{"compound": "orthorhombic IrCu5Al6", "space_group": "Pmmm", "method": "r²SCAN", "density of states within about 0.4 eV of the Fermi energy [states/eV per atom]": 0.217}